Relaxed structures from a DFT study of these cases:
- C on O's site with added H near the interface of amorphous HfO2 on amorphous InGaZn4O7
- C on O's site near the interface of amorphous HfO2 on amorphous InGaZn4O7

They can include metastable forms and reference structures, such as a clean host or a free molecule. Learned potentials proposed many of the starting structures, and made any amorphous part.

A periodic cell (CGa11Hf40In11O156Zn44, charge +2), relaxed in r2SCAN:
263
Lattice="11 0 0 0 11 0 0 0 26.5684" pbc="T T T"
O 4.436 8.618 0.033
O 2.976 6.478 0.587
O 10.973 7.142 0.573
In 1.512 2.547 0.827
O 6.808 9 0.872
O 9.719 9.524 0.887
Zn 0.131 10.84 1.012
Zn 7.335 7.13 1.091
Zn 2.841 8.406 1.241
O 6.174 5.567 1.303
O 1.869 10.01 1.335
Zn 5.875 1.818 1.426
O 1.332 4.515 1.411
O 5.171 10.997 1.504
In 7.995 10.563 1.564
Zn 4.404 6.008 1.898
O 10.852 1.61 2
Zn 3.318 0.059 2.122
Zn 10.155 7.971 2.178
O 7.777 1.49 2.288
Zn 5.573 9.21 2.43
O 2.611 1.852 2.474
O 5.345 3.264 2.584
Ga 9.291 2.39 2.747
O 8.876 4.153 2.654
Zn 6.9 4.346 2.658
O 4.246 7.888 2.702
O 8.41 7.296 2.784
Zn 1.478 5.269 3.118
O 3.423 5.535 3.615
O 7.036 10.002 3.572
Zn 0.958 1.829 3.704
In 3.689 3.245 3.733
O 0.101 6.507 3.72
O 10.242 9.198 3.914
O 3.932 10.589 4.002
In 8.977 5.731 4.09
O 1.664 3.571 4.324
Zn 5.731 0.244 4.384
Ga 3.698 7.26 4.364
Zn 8.183 8.717 4.438
O 9.925 1.899 4.497
O 7.017 4.884 4.578
O 2.182 8.367 4.646
Zn 10.093 10.964 4.728
Ga 0.38 7.991 4.794
O 4.941 2.106 5.081
O 1.219 0.331 5.17
Ga 2.705 10.082 5.216
Zn 6.307 3.386 5.489
Zn 0.841 4.7 5.654
O 8.136 7.224 5.679
O 4.937 7.449 5.678
O 9.893 4.979 5.85
Zn 6.411 6.207 5.93
Zn 9.481 3.066 6.094
O 8.901 10.432 6.155
O 5.983 10.864 6.368
O 10.969 8.002 6.574
Ga 1.106 1.394 6.716
O 2.013 5.795 6.729
Zn 4.582 1.253 6.783
O 7.709 2.427 6.752
Zn 5.307 9.016 6.782
O 0.384 3.048 6.889
O 5.43 4.672 6.926
O 3.354 9.682 6.911
Ga 7.648 0.503 6.961
In 9.369 6.638 7.304
O 2.764 1.197 7.502
Zn 3.748 5.393 7.491
Zn 10.19 9.649 7.466
O 10.969 0.473 7.858
Zn 1.552 7.378 7.879
Zn 1.031 4.392 8.192
O 7.836 5.4 8.21
O 6.296 8.279 8.345
In 6.591 3.628 8.42
O 5.207 2.017 8.498
Ga 2.602 10.435 8.499
O 10.921 5.941 8.621
O 7.614 0.227 8.772
O 9.357 8.457 8.821
O 1.295 9.12 8.837
O 3.405 6.909 8.946
O 2.764 4.142 8.967
Zn 3.311 2.322 9.236
Zn 4.616 8.323 9.47
Zn 5.705 0.513 9.591
Ga 0.231 1.041 9.589
O 4.131 10.224 9.631
In 6.809 6.419 9.666
O 10.986 3.053 9.76
In 7.633 9.322 9.817
O 1.993 0.782 9.921
O 5.429 4.859 10.106
O 7.342 2.968 10.405
Ga 10.406 5.764 10.38
In 10.887 8.953 10.439
O 10.018 0.135 10.546
In 3.369 5.47 10.513
Zn 8.191 1.213 10.602
C 10.614 3.735 10.778
O 6.081 7.95 10.874
O 8.583 5.976 10.968
O 3.999 2.091 11.097
O 6.789 10.921 11.128
O 0.45 7.022 11.232
Zn 5.528 3.27 11.4
O 8.959 8.89 11.52
Zn 8.241 4.168 11.59
In 3.321 10.951 11.57
O 1.55 9.713 11.881
O 2.106 4.601 12.058
O 3.753 6.812 12.155
Zn 2.119 7.913 12.178
Zn 2.586 2.645 12.375
Zn 10.405 2.613 12.427
Zn 9.353 10.589 12.411
Zn 8.414 7.337 12.549
O 8.853 1.467 12.605
Ga 5.204 7.913 12.628
O 4.707 9.692 12.607
O 0.954 1.673 13.001
Zn 6.365 10.782 13.023
Zn 0.605 5.566 13.104
O 5.069 3.999 13.174
O 6.644 7.003 13.399
O 3.636 0.862 13.495
O 8.136 4.054 13.473
Zn 3.411 5.066 13.627
Zn 1.094 10.766 13.731
O 9.718 6.535 13.798
O 1.488 7.149 13.825
O 6.433 1.621 13.887
Zn 6.434 5.076 13.92
O 10.27 9.877 13.94
Ga 8.129 2.283 14.234
O 2.83 3.16 14.339
O 10.816 4.066 14.268
O 7.246 9.567 14.276
Zn 10.807 8.055 14.433
Zn 4.083 10.21 14.623
Hf 4.683 2.206 14.713
O 4.59 8.145 14.706
O 2.214 9.635 14.901
Hf 1.05 2.58 15.022
Hf 9.238 5.134 15.242
O 9.478 1.477 15.293
O 3.083 5.687 15.447
Hf 8.831 10.245 15.431
Hf 2.663 7.665 15.485
Hf 6.579 7.811 15.529
O 1.072 0.757 15.641
O 7.291 5.809 15.561
O 4.711 0.65 16.05
O 8.123 3.525 16.017
O 5.025 3.725 16.059
O 8.55 8.243 16.07
O 0.725 7.849 16.222
O 7.528 0.453 16.433
O 10.307 9.886 16.715
O 1.768 3.294 16.771
Hf 1.372 10.205 16.936
O 9.817 5.885 16.958
O 5.434 6.588 16.975
O 5.955 9.101 16.997
Hf 3.349 4.606 17.154
O 2.998 8.799 17.199
Hf 8.746 1.957 17.32
Hf 6.599 4.693 17.349
Hf 10.183 7.876 17.518
Hf 5.874 0.079 17.624
O 10.222 3.426 18.028
O 2.007 0.658 18.128
Hf 4.556 7.934 18.186
O 10.261 0.945 18.295
O 7.318 2.989 18.335
O 2.989 6.259 18.289
Hf 0.935 2.254 18.504
O 4.915 4.329 18.489
O 7.738 5.838 18.655
O 0.477 9.225 18.713
O 7.638 0.46 18.863
O 8.796 8.669 18.885
O 4.82 9.896 18.976
O 2.349 3.819 19.136
Hf 9.581 5.051 19.135
O 0.159 6.587 19.095
O 5.168 1.523 19.18
Hf 9.403 10.581 19.593
O 5.666 7.396 19.825
Hf 1.819 5.67 20.042
Hf 4.23 3.266 20.073
Hf 7.256 2.046 20.329
Hf 7.702 7.677 20.261
O 8.677 3.654 20.417
O 0.671 2.023 20.504
Hf 1.199 8.909 20.503
Hf 4.441 0.026 20.552
O 2.749 7.552 20.62
O 2.478 10.406 20.648
O 10.966 4.65 20.736
O 9.021 1.145 20.831
O 8.996 6.384 20.904
O 5.928 3.468 21.09
O 10.91 10.411 21.061
O 3.413 1.731 21.181
O 3.525 4.943 21.186
O 8.383 9.53 21.249
O 6.25 0.531 21.392
Hf 10.057 2.752 21.574
Hf 4.726 7.403 21.67
Hf 1.643 0.838 21.89
O 4.787 9.466 21.853
O 10.99 7.966 22.03
O 6.768 7.973 22.132
O 1.407 5.908 22.305
Hf 10.217 5.896 22.444
O 5.734 5.905 22.632
O 7.841 2.547 22.657
Hf 6.683 10.023 22.667
O 1.681 3.114 22.864
Hf 9.976 9.899 22.885
O 10.856 1.152 22.974
Hf 6.537 4.094 22.972
O 1.554 9.707 23.009
Hf 2.884 4.571 23.104
O 10.302 3.955 23.214
O 8.284 5.503 23.421
O 3.6 7.407 23.352
Hf 1.556 7.673 23.466
O 8.335 10.907 23.534
O 4.612 3.485 23.604
O 2.457 0.936 23.79
O 8.889 8.29 23.776
Hf 7.155 7.101 24.088
O 5.744 0.628 24.219
Hf 0.493 2.482 24.519
O 10.97 6.731 24.494
O 6.133 8.927 24.459
Hf 7.762 1.52 24.621
O 2.458 5.705 24.765
O 10.778 9.738 24.805
Hf 4.089 1.887 24.851
Zn 9.125 4.177 24.904
O 7.182 3.59 24.961
Hf 1.863 10.428 25.037
O 9.536 2.118 25.132
O 5.646 6.122 25.231
O 2.128 8.399 25.299
Hf 3.953 7.147 25.404
O 2.388 2.965 25.51
O 10.969 4.144 25.732
Hf 9.868 8.126 25.659
O 3.691 0.049 25.79
O 8.213 7.018 25.909
O 0.84 0.931 26.037
Hf 5.593 10.205 26.013
O 7.3 0.414 26.294
Zn 5.924 4.413 26.256
Hf 1.095 5.686 26.34
O 5.092 2.641 26.391

A periodic cell (CGa11Hf40In11O156Zn44, charge +2), relaxed in r2SCAN:
263
Lattice="11 0 0 0 11 0 0 0 26.5684" pbc="T T T"
O 4.42 8.603 0.074
O 2.961 6.477 0.621
O 10.961 7.13 0.558
In 1.516 2.533 0.834
O 6.791 8.995 0.905
O 9.724 9.516 0.879
Zn 0.15 10.821 1.038
Zn 7.332 7.131 1.106
O 6.169 5.567 1.309
Zn 2.853 8.398 1.323
Zn 5.888 1.812 1.433
O 1.318 4.499 1.438
O 1.867 9.993 1.425
O 5.17 10.995 1.51
In 8.003 10.552 1.568
Zn 4.415 6.036 1.937
O 10.871 1.602 2.008
Zn 3.324 0.071 2.145
Zn 10.185 7.967 2.175
O 7.799 1.486 2.282
O 2.623 1.869 2.487
Zn 5.562 9.216 2.481
O 5.384 3.25 2.606
O 8.902 4.162 2.635
Ga 9.309 2.397 2.736
Zn 6.924 4.357 2.66
O 8.428 7.298 2.779
O 4.247 7.88 2.783
Zn 1.486 5.256 3.154
O 3.446 5.521 3.629
O 7.058 10.013 3.582
Zn 0.972 1.87 3.723
In 3.714 3.252 3.743
O 0.13 6.569 3.66
O 10.251 9.231 3.904
O 3.984 10.63 4.008
In 9.033 5.738 4.076
Zn 5.781 0.284 4.396
O 1.695 3.589 4.37
Zn 8.214 8.71 4.402
O 9.949 1.93 4.493
Ga 3.663 7.223 4.461
O 7.076 4.895 4.575
O 2.202 8.432 4.637
Zn 10.123 10.992 4.719
Ga 0.409 8.028 4.774
O 4.977 2.124 5.098
O 1.252 0.366 5.196
Ga 2.746 10.127 5.211
Zn 6.341 3.409 5.488
O 8.181 7.244 5.669
O 4.974 7.458 5.716
Zn 0.964 4.75 5.772
O 9.982 5.023 5.833
Zn 6.472 6.225 5.925
Zn 9.529 3.122 6.071
O 8.987 10.495 6.192
O 2.204 6.047 6.445
O 6.058 10.897 6.382
O 10.998 8.034 6.553
Ga 1.135 1.426 6.74
Zn 4.622 1.259 6.795
O 7.765 2.474 6.755
Zn 5.372 9.05 6.765
O 0.427 3.093 6.891
O 5.485 4.688 6.913
O 3.437 9.774 6.9
Ga 7.721 0.557 6.966
Zn 3.788 5.458 7.347
In 9.432 6.668 7.289
O 2.801 1.264 7.527
Zn 10.294 9.708 7.474
Zn 1.612 7.41 7.798
O 0.024 0.554 7.93
O 7.88 5.45 8.188
In 6.657 3.659 8.418
Zn 0.933 4.221 8.403
O 6.367 8.333 8.373
O 5.256 2.052 8.505
Ga 2.635 10.484 8.493
O 0.007 5.929 8.585
O 7.671 0.282 8.781
O 9.418 8.496 8.795
O 1.331 9.162 8.762
O 2.819 4.223 8.859
O 3.447 6.983 8.859
Zn 3.358 2.38 9.216
Zn 4.651 8.379 9.433
Zn 5.739 0.529 9.561
O 4.172 10.262 9.623
Ga 0.293 1.168 9.664
In 6.876 6.447 9.681
In 7.692 9.358 9.77
O 2.055 0.763 9.949
O 0.227 3.074 9.899
O 5.495 4.87 10.063
In 3.489 5.523 10.349
O 7.403 3.012 10.425
Ga 10.452 5.808 10.365
In 10.934 9.031 10.387
O 10.09 0.154 10.569
Zn 8.198 1.229 10.589
O 8.616 6.005 10.946
O 5.929 7.86 10.888
C 10.996 3.939 11.046
O 3.972 2.244 11.097
O 0.463 7.131 11.147
O 6.784 10.906 11.107
Zn 5.599 3.307 11.386
O 8.935 8.886 11.484
Zn 8.522 4.137 11.56
In 3.323 10.934 11.558
O 1.276 4.291 11.712
O 1.586 9.671 11.889
O 3.657 6.55 12.204
Zn 2.04 7.824 12.174
Zn 2.473 2.627 12.271
Zn 10.349 2.522 12.353
Zn 9.348 10.55 12.392
Zn 8.425 7.327 12.523
O 8.813 1.405 12.593
Ga 5.135 7.831 12.646
O 4.666 9.645 12.625
O 0.902 1.624 13.001
Zn 6.362 10.728 12.992
O 5.144 4.001 13.186
Zn 0.491 5.475 13.227
O 6.657 6.995 13.378
O 3.591 0.875 13.47
O 8.198 4.017 13.464
Zn 1.067 10.725 13.709
Zn 3.624 5.116 13.791
Zn 6.554 5.072 13.849
O 9.695 6.476 13.803
O 1.448 7.045 13.823
O 6.408 1.593 13.873
O 10.244 9.83 13.932
O 2.8 3.282 14.133
Ga 8.11 2.258 14.207
O 7.205 9.544 14.281
Zn 10.765 8.013 14.427
O 10.822 4.052 14.485
O 4.546 8.008 14.631
Zn 4.054 10.211 14.596
Hf 4.667 2.214 14.653
O 2.206 9.605 14.876
Hf 1.095 2.562 14.978
O 9.409 1.421 15.282
Hf 9.221 5.102 15.311
Hf 8.796 10.229 15.421
O 3.036 5.677 15.528
Hf 2.615 7.649 15.487
Hf 6.556 7.782 15.521
O 1.046 0.735 15.622
O 7.267 5.786 15.566
O 4.681 0.644 16.002
O 8.091 3.507 16.034
O 4.951 3.697 16.047
O 8.519 8.219 16.07
O 0.68 7.84 16.203
O 7.487 0.414 16.447
O 1.846 3.203 16.738
O 10.268 9.879 16.713
O 5.878 9.088 16.944
Hf 1.337 10.195 16.925
O 9.791 5.89 17.012
O 5.42 6.563 16.988
Hf 3.334 4.577 17.209
O 2.964 8.764 17.189
Hf 8.715 1.925 17.314
Hf 6.578 4.665 17.355
Hf 10.155 7.878 17.534
Hf 5.823 0.065 17.604
O 10.218 3.417 18.009
O 1.974 0.628 18.122
Hf 4.529 7.901 18.191
O 10.229 0.935 18.3
O 7.283 2.941 18.33
O 2.989 6.249 18.348
Hf 0.913 2.236 18.496
O 4.906 4.291 18.507
O 7.705 5.775 18.658
O 0.446 9.217 18.703
O 7.601 0.425 18.87
O 8.759 8.644 18.892
O 4.8 9.867 18.967
O 2.321 3.807 19.128
Hf 9.566 5.037 19.143
O 0.15 6.595 19.125
O 5.127 1.494 19.172
Hf 9.368 10.565 19.596
O 5.649 7.386 19.835
Hf 4.205 3.241 20.096
Hf 1.796 5.656 20.074
Hf 7.233 2.018 20.325
Hf 7.677 7.673 20.294
O 8.662 3.619 20.399
O 0.649 2.004 20.496
Hf 1.165 8.885 20.498
Hf 4.413 10.997 20.545
O 2.449 10.384 20.628
O 10.942 4.633 20.744
O 2.718 7.537 20.663
O 8.995 1.119 20.839
O 8.965 6.361 20.913
O 5.908 3.436 21.098
O 10.884 10.389 21.059
O 3.389 1.702 21.182
O 3.5 4.912 21.202
O 8.357 9.511 21.255
O 6.218 0.513 21.394
Hf 10.035 2.733 21.579
Hf 4.703 7.386 21.684
Hf 1.621 0.81 21.884
O 4.752 9.451 21.864
O 10.967 7.947 22.03
O 6.735 7.973 22.156
O 1.386 5.883 22.322
Hf 10.192 5.883 22.462
O 5.73 5.884 22.622
O 7.834 2.536 22.662
Hf 6.638 10.023 22.695
O 1.663 3.103 22.875
Hf 9.945 9.881 22.882
O 10.841 1.134 22.975
Hf 6.522 4.075 22.981
O 1.548 9.691 22.991
Hf 2.866 4.557 23.131
O 10.28 3.937 23.218
O 8.268 5.489 23.439
O 3.586 7.359 23.366
Hf 1.543 7.66 23.463
O 8.311 10.894 23.537
O 4.597 3.467 23.611
O 2.456 0.92 23.777
O 8.866 8.274 23.776
Hf 7.13 7.088 24.102
O 5.731 0.608 24.221
Hf 0.478 2.465 24.526
O 10.953 6.721 24.486
O 6.101 8.911 24.483
Hf 7.75 1.506 24.633
O 2.443 5.686 24.797
O 10.77 9.718 24.787
Hf 4.08 1.867 24.859
Zn 9.111 4.161 24.915
O 7.166 3.574 24.97
Hf 1.851 10.417 25.014
O 9.525 2.099 25.141
O 5.619 6.107 25.234
O 2.128 8.397 25.288
Hf 3.927 7.14 25.435
O 2.377 2.945 25.512
O 10.959 4.128 25.739
Hf 9.856 8.115 25.657
O 3.672 0.029 25.796
O 8.193 7.018 25.916
O 0.838 0.906 26.04
Hf 5.575 10.188 26.046
O 7.29 0.396 26.299
Zn 5.905 4.405 26.268
O 5.08 2.626 26.399
Hf 1.086 5.665 26.369

A periodic cell (CGa11Hf40In11O156Zn44, charge +2), relaxed in r2SCAN:
263
Lattice="11 0 0 0 11 0 0 0 26.5684" pbc="T T T"
O 4.369 8.618 0.167
O 10.957 7.107 0.54
O 2.949 6.463 0.673
In 1.483 2.479 0.856
O 6.776 8.952 0.9
O 9.718 9.483 0.858
Zn 7.335 7.088 1.087
Zn 0.171 10.755 1.051
O 6.178 5.529 1.314
Zn 5.918 1.763 1.396
O 1.292 4.442 1.482
Zn 2.841 8.341 1.465
O 5.17 10.956 1.538
O 1.843 9.93 1.574
In 7.993 10.49 1.573
O 10.876 1.53 2.034
Zn 4.43 5.992 1.964
Zn 3.332 0.023 2.167
Zn 10.192 7.925 2.151
O 7.798 1.394 2.356
O 2.64 1.824 2.48
Zn 5.539 9.114 2.489
O 5.421 3.192 2.574
O 8.927 4.061 2.605
Zn 6.951 4.305 2.634
O 8.452 7.219 2.744
Ga 9.317 2.299 2.775
O 4.246 7.774 2.885
Zn 1.503 5.134 3.223
O 3.476 5.382 3.616
O 0.145 6.479 3.633
O 7.065 9.906 3.577
Zn 1.005 1.781 3.716
In 3.76 3.171 3.727
O 10.257 9.14 3.903
In 9.091 5.64 4.016
O 4.024 10.558 4.02
Zn 5.832 0.212 4.357
Zn 8.224 8.601 4.368
O 9.971 1.812 4.527
O 1.748 3.467 4.454
O 7.146 4.81 4.567
Ga 3.63 7.029 4.584
O 2.203 8.336 4.602
Ga 0.416 7.933 4.74
Zn 10.145 10.878 4.769
O 5.065 2.019 5.027
O 1.289 0.27 5.123
Ga 2.765 10.017 5.163
Zn 6.429 3.294 5.414
O 8.257 7.126 5.61
O 5.049 7.356 5.73
O 10.079 4.882 5.769
Zn 1.088 4.637 5.907
Zn 6.521 6.098 5.952
Zn 9.6 3.005 6.096
O 2.401 6.069 6.226
O 8.997 10.296 6.226
O 6.072 10.811 6.39
Ga 1.198 1.361 6.643
O 0.094 7.875 6.556
O 7.809 2.365 6.732
Zn 5.431 8.962 6.721
Zn 4.715 1.259 6.752
O 5.436 4.505 6.823
Ga 7.763 0.442 6.941
O 3.346 9.498 6.88
O 0.482 3.002 6.972
In 9.49 6.444 7.158
Zn 3.764 5.266 7.349
O 2.879 1.154 7.41
Zn 2.026 7.641 7.486
Zn 10.365 9.487 7.468
O 0.112 0.333 7.738
O 7.729 5.47 8.038
In 6.648 3.62 8.355
O 6.442 8.354 8.389
Ga 2.683 10.481 8.42
O 5.266 2.008 8.486
O 10.744 5.628 8.669
O 1.429 9.123 8.731
O 7.757 0.233 8.768
Zn 0.66 3.941 8.769
O 2.676 4.167 8.779
O 3.528 6.951 8.771
O 9.493 8.158 8.913
Zn 3.341 2.363 9.155
Ga 0.226 1.032 9.444
Zn 4.687 8.379 9.403
Zn 5.804 0.513 9.548
In 6.791 6.441 9.602
O 4.22 10.262 9.551
In 7.777 9.337 9.817
O 2.027 0.74 9.85
O 10.626 2.673 9.85
O 5.402 4.867 9.985
Ga 10.104 6.657 10.023
In 3.406 5.525 10.293
Zn 8.259 1.345 10.431
O 7.38 3.101 10.369
O 10.128 10.914 10.406
In 0.275 9.206 10.474
O 8.563 6.085 10.921
O 5.918 7.845 10.876
O 4.041 2.162 11.019
O 0.504 7.233 11.058
O 6.878 10.969 11.095
Zn 5.599 3.351 11.339
O 1.695 4.292 11.284
Zn 8.526 4.228 11.488
O 8.906 8.866 11.534
In 3.422 10.935 11.481
Zn 10.627 2.708 11.884
C 0.673 4.478 11.992
O 1.735 9.726 11.959
O 3.655 6.584 12.203
Zn 2.103 7.831 12.211
O 9.044 1.585 12.3
Zn 9.35 10.625 12.264
Zn 2.719 2.41 12.395
Zn 8.341 7.401 12.619
Ga 5.118 7.853 12.624
O 4.713 9.669 12.572
O 0.966 1.745 12.967
Zn 6.374 10.758 12.952
O 5.197 4.036 13.146
O 3.72 0.913 13.442
O 8.272 4.121 13.417
Zn 0.321 5.758 13.393
O 6.585 7.023 13.423
O 6.524 1.645 13.792
Zn 3.667 5.153 13.78
Zn 1.046 10.883 13.775
Ga 8.261 2.311 13.882
Zn 6.602 5.085 13.9
O 9.622 6.673 13.95
O 1.383 7.311 13.875
O 10.209 10.014 13.867
O 2.877 3.322 14.138
O 7.17 9.596 14.284
Zn 10.727 8.25 14.511
Zn 4.077 10.251 14.621
Hf 4.794 2.262 14.658
O 4.507 8.16 14.667
O 10.841 4.272 14.799
Hf 1.108 2.739 14.967
O 2.182 9.768 14.965
O 9.307 1.524 15.174
Hf 8.736 10.339 15.387
Hf 9.243 5.292 15.503
O 3.03 5.776 15.479
Hf 2.575 7.751 15.535
O 0.987 0.924 15.64
O 7.239 5.887 15.608
Hf 6.503 7.853 15.556
O 4.756 0.718 15.991
O 4.99 3.786 15.999
O 8.482 8.33 16.106
O 8.136 3.726 16.155
O 0.66 7.858 16.26
O 7.522 0.462 16.534
O 10.297 9.966 16.566
O 1.862 3.319 16.744
Hf 1.331 10.361 16.944
O 5.348 6.608 17.002
O 5.846 9.138 16.985
Hf 8.713 2.064 17.227
Hf 3.336 4.676 17.187
O 9.784 6.057 17.242
O 2.908 8.865 17.252
Hf 6.545 4.695 17.37
Hf 10.124 8.069 17.555
Hf 5.832 0.111 17.676
O 10.198 3.53 18.032
O 1.975 0.787 18.121
Hf 4.48 7.955 18.229
O 10.161 1.031 18.261
O 7.215 2.876 18.303
O 2.966 6.31 18.333
Hf 0.877 2.363 18.515
O 4.857 4.277 18.495
O 7.604 5.752 18.708
O 0.298 9.491 18.683
O 8.708 8.713 18.915
O 7.496 0.334 18.988
O 4.77 9.906 18.992
O 5.077 1.514 19.209
O 2.283 3.876 19.16
Hf 9.465 5.09 19.221
O 0.317 6.978 19.352
Hf 9.36 10.636 19.587
O 5.632 7.45 19.855
Hf 4.154 3.257 20.107
Hf 1.807 5.728 20.112
Hf 7.172 1.996 20.325
Hf 7.639 7.773 20.348
O 8.607 3.635 20.381
Hf 1.054 8.806 20.412
O 0.601 2.039 20.506
Hf 4.333 -0.001 20.567
O 2.379 10.357 20.553
O 10.907 4.716 20.717
O 2.742 7.603 20.662
O 8.962 1.147 20.847
O 8.942 6.432 20.906
O 5.869 3.438 21.102
O 10.858 10.38 21.08
O 3.307 1.708 21.181
O 3.531 4.999 21.19
O 8.337 9.548 21.291
O 6.14 0.543 21.44
Hf 9.984 2.756 21.594
Hf 4.666 7.415 21.698
Hf 1.558 0.75 21.841
O 4.672 9.479 21.915
O 10.921 8.005 22.071
O 6.68 8.033 22.194
O 1.377 5.952 22.311
Hf 10.181 5.928 22.476
O 5.725 5.906 22.641
O 7.831 2.552 22.668
Hf 6.538 10.084 22.768
O 10.815 1.183 22.949
Hf 9.857 9.888 22.868
O 1.701 3.26 22.961
Hf 6.519 4.089 22.971
O 1.627 9.727 22.985
O 10.273 3.972 23.205
Hf 2.925 4.687 23.15
O 8.249 5.512 23.415
O 3.545 7.279 23.377
Hf 1.516 7.72 23.466
O 4.601 3.494 23.63
O 8.256 10.909 23.577
O 2.359 1 23.772
O 8.808 8.287 23.793
Hf 7.082 7.089 24.108
O 5.702 0.587 24.232
Hf 0.516 2.484 24.505
O 10.933 6.726 24.46
O 6.01 8.89 24.53
Hf 7.736 1.533 24.673
O 10.775 9.675 24.733
Hf 4.042 1.893 24.853
Zn 9.118 4.172 24.906
O 2.436 5.681 24.87
O 7.171 3.603 24.967
Hf 1.831 10.438 24.982
O 9.524 2.105 25.115
O 5.578 6.122 25.263
O 2.137 8.425 25.284
Hf 3.89 7.169 25.487
O 2.378 2.918 25.59
Hf 9.84 8.092 25.637
O 10.958 4.116 25.738
O 3.64 0.036 25.781
O 8.188 6.975 25.901
O 0.808 0.872 26.052
Hf 5.53 10.184 26.084
O 7.25 0.418 26.34
Zn 5.886 4.403 26.259
O 5.106 2.599 26.369
Hf 1.088 5.619 26.424
